Calculated properties

At the r²SCAN+rVV10//rev-vdW-DF2 level, the surface reaction H2O2(ads) + Cl(ads) → OOH(ads) + HCl(ads) on Ir(111) bearing 7.8 preadsorbed Cl per nm² (1.03 nm² of surface per periodic cell) (remark: the same calculation in rev-vdW-DF2 missed its lab check on clean surfaces' barriers; the layer rearranges into a higher form than its reference, and a lower one may exist; the barrier may be too high, as the path starts above the reactants' lowest state; the saddle has no imaginary mode on a rigid slab; the search may have missed a lower arrangement of the layer; the saddle is mainly another motion than the bond's breaking; a reactant or product has no intact minimum) shows an activation barrier from the separately adsorbed reactants of 1.30 eV.

According to r2SCAN, V_O near the Al2O3/Ge(001) interface (lower Ge(001) face, interface 2 with a-Al2O3, site 6.0 Å into the Al2O3, bonded to 3 Al) (remark: one site in one model; shallow levels aren't counted; includes a wider rearrangement of the stack; a lower structure may be missing) has a stable charge across the gap of Ge of 2 e.

According to r2SCAN, a pair made of a hafnium substitutional on aluminum and a hafnium substitutional on aluminum in theta-Al2O3 (lowest-energy structure taken separately for each charge) (remark: the supercell may bias an open shell's anisotropy; not checked against measurements) has a lowest principal value of the elastic dipole (positive if it expands the crystal) (charge +1, Fermi level at the valence band top) of 25.6 eV, a middle principal value of the elastic dipole (positive if it expands the crystal) (charge +1, Fermi level at the valence band top) of 27.3 eV and a highest principal value of the elastic dipole (positive if it expands the crystal) (charge +1, Fermi level at the valence band top) of 32.3 eV.

According to DLPNO-CCSD(T)/CBS//B3LYP-D4 plus ωB97M-V/SMD solvation, the wet chemical oxidation of the Si-Si bond of Si(SiH3)(OH)2-SiH3 (Si cluster model) with aqueous H2O2 (one-step oxidation at an etchant concentration of 1 mol/L, without further explicit waters) (remark: this method missed its lab check) has a Gibbs energy barrier at 25 °C (largest rise from the reactants or any minimum reached first) of 114.0 kJ/mol and a log10 of the Eyring rate per bond in s⁻¹ (25 °C, 1 mol/L of etchant) of -7.2.